At the r2SCAN+rVV10 level, a 2-atom palladium cluster supported on monolayer SnS2 in the 1T phase (lowest-energy flat-lying configuration) (remark: the flat form isn't level) shows a minimum Pd-Pd interatomic distance in the cluster of 2.64 angstrom, a closest contact with a surface S atom of 2.27 angstrom, a net atomic charge summed over the cluster, Bader method of 0.27 e, a sum of the Hirshfeld spin moments of the cluster atoms of 0.0 μ_B and a cluster–substrate binding energy excluding the relaxation of the detached cluster (positive = bound) of 5.12 eV. At the r2SCAN+rVV10 level, a 3-atom Pd cluster on hydroxylated monoclinic HfO2(-111), with 2.3 terminal OH and 2.3 bridging OH per nm² (lowest flat-lying form) shows a minimum Pd-Pd interatomic distance in the cluster of 2.54 angstrom, a closest contact with a surface O atom of 2.17 angstrom, a net atomic charge summed over the cluster, Bader method of 0.11 e, a sum of the Hirshfeld spin moments of the cluster atoms of 1.8 μ_B and a cluster–substrate binding energy excluding the relaxation of the detached cluster (positive = bound) of 3.57 eV.